First-principles data

Calculations on GaSrLi (No. 139) with DFT (r2SCAN) yield a real permittivity ε′ at 633 nm of -4.4 and an imaginary dielectric function ε2(633 nm) of 18.
Calculations on ordered Rb0.8K0.2H (No. 71) with r2SCAN+rVV10 shifted to the HSE06 gap yield a long-wavelength limit of the optical refractive index n∞ of 1.61, an optical permittivity ε_opt of 2.60, a real refractive index (589 nm) of 1.66, a static electronic birefringence of 0.001, a birefringence Δn at 589 nm of 0.001 and an Abbe no. of 17.